DFT results

Q: What does HISS give for an O vacancy binding two H atoms in amorphous In-Ga-Zn-O (In:Ga:Zn = 2:3:1) (remark: a learned potential made the glass; not checked against measurements)?
A: The SD across sites of the lowest single-hop Ea (2 M–H → M–H + OH, charge state 0) is 0.69 eV.

Task: estimate the HSE06 (relaxed in HSE06) result for an O vacancy occupied by a single H atom in amorphous In-Ga-Zn-O (In:Ga:Zn = 3:1:2) (remark: a learned potential made the glass; not checked against measurements; in r2SCAN it would probably ionise first at some sites).
Answer: standard deviation over sites of the lowest single-hop barrier, charge +1, from H on metal to a hydroxyl 0.44 eV and standard deviation of the minimum single-jump activation energy across sites (H hopping among metals, charge +1) 0.45 eV

Task: estimate the HSE06 (relaxed in HSE06) result for interstitial H in amorphous Ga-Zn oxide (Ga:Zn = 1:2) (remark: a learned potential made the glass; not checked against measurements; in r2SCAN it would probably ionise first at some sites; a larger cell would probably lower r2SCAN's barrier at some sites).
Answer: standard deviation over sites of the lowest single-hop barrier, charge -1, from H on metal to a hydroxyl 0.37 eV

Task: estimate the HSE06 (relaxed in HSE06) result for a-In-Zn-O (In:Zn = 1:2) containing an H_i defect (remark: a learned potential made the glass; not checked against measurements).
Answer: site-to-site standard deviation of the minimum single-hop proton migration barrier to another O, q = +1 0.25 eV

Q: What does HISS give for an O vacancy occupied by two H in amorphous Ga2O3 (remark: a learned potential made the glass; not checked against measurements)?
A: The SD across sites of the minimum activation barrier for one-step recombination of two metal-bound H into H2 (charge state 0) is 0.28 eV, the standard deviation of the minimum single-jump activation energy across sites (H hopping among metals, charge 0) is 0.29 eV and the SD across sites of the lowest single-hop Ea (2 M–H → M–H + OH, charge state 0) is 0.37 eV.

Q: What does r2SCAN give for an O vacancy binding two H atoms in amorphous In-Ga-Zn-O (In:Ga:Zn = 1:2:1) (remark: a learned potential made the glass; not checked against measurements)?
A: The SD across sites of the lowest single-hop Ea (2 M–H → M–H + OH, charge state 0) is 0.22 eV and the standard deviation of the minimum single-jump activation energy across sites (H hopping among metals, charge 0) is 0.44 eV.

Q: What does HSE06 (relaxed in HSE06) give for interstitial H in amorphous In-Ga-Zn oxide (In:Ga:Zn = 5:1:3) (remark: a learned potential made the glass; not checked against measurements)?
A: The site-to-site standard deviation of the minimum single-hop proton migration barrier to another O, q = +1 is 0.26 eV.

Q: What does HSE06 give for an O vacancy in amorphous In-Ga-Zn oxide (In:Ga:Zn = 1:1:4) (remark: a learned potential made the glass; not checked against measurements)?
A: The std. dev. over sites of the lowest single-hop barrier for the vacancy to move, charge +2 is 0.32 eV.

Q: What does DD-PBE0 give for an O vacancy binding two H atoms in amorphous In-Ga-Zn-O (In:Ga:Zn = 2:1:1) (remark: a learned potential made the glass; not checked against measurements)?
A: The standard deviation of the minimum single-jump activation energy across sites (H hopping among metals, charge 0) is 0.23 eV and the SD across sites of the lowest single-hop Ea (2 M–H → M–H + OH, charge state 0) is 0.48 eV.

Task: estimate the HSE06 result for an O vacancy binding two H atoms in amorphous In-Ga-Zn-O (In:Ga:Zn = 3:1:1) (remark: a learned potential made the glass; not checked against measurements).
Answer: standard deviation of the minimum single-jump activation energy across sites (H hopping among metals, charge 0) 0.32 eV and SD across sites of the lowest single-hop Ea (2 M–H → M–H + OH, charge state 0) 0.39 eV

Q: What does DD-PBE0 give for a-In-Zn-O (In:Zn = 1:3) containing an H_i defect (remark: a learned potential made the glass; not checked against measurements; in r2SCAN it would probably ionise first at some sites; a larger cell would probably lower r2SCAN's barrier at some sites)?
A: The standard deviation of the minimum single-jump activation energy across sites (H hopping among metals, charge -1) is 0.37 eV.

Task: estimate the DD-PBE0 result for H interstitial in 5:1:6 (In:Ga:Zn) amorphous In-Ga-Zn oxide (remark: a learned potential made the glass; not checked against measurements; in r2SCAN it would probably ionise first at some sites).
Answer: standard deviation of the minimum single-jump activation energy across sites (H hopping among metals, charge -1) 0.38 eV

Q: What does HSE06 give for H interstitial in 1:1:2 (In:Ga:Zn) amorphous In-Ga-Zn oxide (remark: a learned potential made the glass; not checked against measurements; in r2SCAN it would probably ionise first at some sites)?
A: The standard deviation of the minimum single-jump activation energy across sites (H hopping among metals, charge -1) is 0.32 eV.

Task: estimate the DD-PBE0 result for interstitial H in amorphous InGaZnO4 (cooled at 270 K/ps) (remark: a learned potential made the glass; not checked against measurements).
Answer: site-to-site standard deviation of the minimum single-hop proton migration barrier to another O, q = +1 0.30 eV

Q: What does DD-PBE0 give for interstitial H in amorphous In-Ga oxide (In:Ga = 2:1) (remark: a learned potential made the glass; not checked against measurements; only 12 of 32 sites gave a value; in r2SCAN it would probably ionise first at some sites; a larger cell would probably lower r2SCAN's barrier at most sites)?
A: The standard deviation over sites of the lowest single-hop barrier, charge -1, from H on metal to a hydroxyl is 0.54 eV.

Q: What does HSE06 (relaxed in HSE06) give for an O vacancy occupied by two H in amorphous In2O3 (remark: a learned potential made the glass; not checked against measurements; in r2SCAN it would probably ionise first at some sites)?
A: The standard deviation of the minimum single-jump activation energy across sites (H hopping among metals, charge 0) is 0.46 eV.

Q: What does r2SCAN give for an O vacancy binding two H atoms in amorphous In-Ga-Zn-O (In:Ga:Zn = 1:3:6) (remark: a learned potential made the glass; not checked against measurements)?
A: The SD across sites of the lowest single-hop Ea (2 M–H → M–H + OH, charge state 0) is 0.37 eV and the standard deviation of the minimum single-jump activation energy across sites (H hopping among metals, charge 0) is 0.28 eV.

Q: What does HISS give for a-Ga-Zn-O (Ga:Zn = 2:1) containing an H_i defect (remark: a learned potential made the glass; not checked against measurements)?
A: The site-to-site standard deviation of the minimum single-hop proton migration barrier to another O, q = +1 is 0.41 eV and the standard deviation over sites of the lowest single-hop barrier, charge -1, from H on metal to a hydroxyl is 0.49 eV.

Task: estimate the HSE06 result for a doubly H-occupied O vacancy in amorphous indium gallium oxide (In/Ga = 3/1) (remark: a learned potential made the glass; not checked against measurements; in r2SCAN it would probably ionise first at some sites).
Answer: standard deviation of the minimum single-jump activation energy across sites (H hopping among metals, charge 0) 0.26 eV

Q: What does r2SCAN give for a-Ga-Zn-O (Ga:Zn = 5:1) containing an H_i defect (remark: a learned potential made the glass; not checked against measurements)?
A: The site-to-site standard deviation of the minimum single-hop proton migration barrier to another O, q = +1 is 0.20 eV, the standard deviation of the minimum single-jump activation energy across sites (H hopping among metals, charge -1) is 0.33 eV and the standard deviation over sites of the lowest single-hop barrier, charge -1, from H on metal to a hydroxyl is 0.33 eV.

Task: estimate the DD-PBE0 result for an O vacancy in amorphous In-Ga-Zn oxide (In:Ga:Zn = 1:4:1) (remark: a learned potential made the glass; not checked against measurements).
Answer: std. dev. over sites of the lowest single-hop barrier for the vacancy to move, charge +2 0.33 eV

Q: What does HISS give for H interstitial in 1:3:2 (In:Ga:Zn) amorphous In-Ga-Zn oxide (remark: a learned potential made the glass; not checked against measurements; in r2SCAN it would probably ionise first at some sites; a larger cell would probably lower r2SCAN's barrier at some sites)?
A: The standard deviation over sites of the lowest single-hop barrier, charge -1, from H on metal to a hydroxyl is 0.35 eV.

Q: What does HSE06 give for a doubly H-occupied O vacancy in amorphous indium gallium oxide (In/Ga = 1/2) (remark: a learned potential made the glass; not checked against measurements; a larger cell would probably lower r2SCAN's barrier at some sites)?
A: The SD across sites of the minimum activation barrier for one-step recombination of two metal-bound H into H2 (charge state 0) is 0.57 eV and the SD across sites of the lowest single-hop Ea (2 M–H → M–H + OH, charge state 0) is 0.68 eV.

Q: What does HSE06 (relaxed in HSE06) give for a-In-Ga-O (In:Ga = 1:5) containing an H_i defect (remark: a learned potential made the glass; not checked against measurements)?
A: The site-to-site standard deviation of the minimum single-hop proton migration barrier to another O, q = +1 is 0.36 eV.

Q: What does r2SCAN give for H interstitial in 4:2:3 (In:Ga:Zn) amorphous In-Ga-Zn oxide (remark: a learned potential made the glass; not checked against measurements)?
A: The site-to-site standard deviation of the minimum single-hop proton migration barrier to another O, q = +1 is 0.28 eV.

Task: estimate the HSE06 result for an O vacancy holding two H in amorphous Ga-Zn oxide (Ga:Zn = 1:5) (remark: a learned potential made the glass; not checked against measurements).
Answer: standard deviation of the minimum single-jump activation energy across sites (H hopping among metals, charge 0) 0.43 eV, SD across sites of the lowest single-hop Ea (2 M–H → M–H + OH, charge state 0) 0.43 eV and SD across sites of the minimum activation barrier for one-step recombination of two metal-bound H into H2 (charge state 0) 0.45 eV

Q: What does HSE06 give for interstitial H in amorphous In-Zn oxide (In:Zn = 1:5) (remark: a learned potential made the glass; not checked against measurements; in r2SCAN it would probably ionise first at some sites; a larger cell would probably lower r2SCAN's barrier at some sites)?
A: The standard deviation of the minimum single-jump activation energy across sites (H hopping among metals, charge -1) is 0.39 eV.

Q: What does DD-PBE0 give for oxygen vacancy in amorphous In–Ga–O (In:Ga = 1:1) (remark: a learned potential made the glass; not checked against measurements; in r2SCAN it would probably ionise first at most sites; a larger cell would probably lower r2SCAN's barrier at most sites)?
A: The std. dev. over sites of the lowest single-hop barrier for the vacancy to move, charge 0 is 0.63 eV.

Q: What does DD-PBE0 give for V_O defect in amorphous In-Ga-Zn oxide, In/Ga/Zn = 2/1/2 (remark: a learned potential made the glass; not checked against measurements)?
A: The std. dev. over sites of the lowest single-hop barrier for the vacancy to move, charge +2 is 0.30 eV.

Q: What does HSE06 give for a doubly H-occupied O vacancy in amorphous gallium zinc oxide (Ga/Zn = 1/1) (remark: a learned potential made the glass; not checked against measurements)?
A: The standard deviation of the minimum single-jump activation energy across sites (H hopping among metals, charge 0) is 0.58 eV, the SD across sites of the minimum activation barrier for one-step recombination of two metal-bound H into H2 (charge state 0) is 0.31 eV and the SD across sites of the lowest single-hop Ea (2 M–H → M–H + OH, charge state 0) is 0.21 eV.